Computed values

Na₂CoSiO₄ (space group C2/m, No. 12)
functional: GGA-PBE
largest local magnetic moment (spin contribution): 2.518 Bohr magnetons
observed: Na2CoSiO4 (phase not stated): ordered moment 2.7 μB (for Co, 1.2 K)

Sr₂LaNbO₆ (space group I4/m, No. 87)
functional: MACE-MPA-0 (machine-learned potential)
ΔE_f: -3.1 eV/atom

AuGaO3 (space group C2/c)
functional: WC
m_e*: 0.90 m_0

Mg2CdZn3O6 (space group Cm), -2.25% uniaxial strain along [001]
functional: GGA-PBEsol
remark: without LO-TO splitting
highest phonon wavenumber at q = 0 (without LO–TO splitting): 576 1/cm

Ca₂OF₂ (space group Cmmm, No. 65)
functional: GGA-PBE
m_e*: 0.63 m_0

Li₂Al₄PtNi (space group R3̄m, No. 166)
functional: GGA-PBE
ΔE_f: -0.6 eV/atom

SrPbZr₂O₆ (space group Pmm2, No. 25)
functional: SevenNet-l3i5 (machine-learned potential)
remark: without LO-TO splitting
highest phonon wavenumber at q = 0 (without LO–TO splitting): 705 1/cm

WMoTe₄ (space group P3m1, No. 156)
functional: rev-vdW-DF2
ΔE_f: -0.2 eV/atom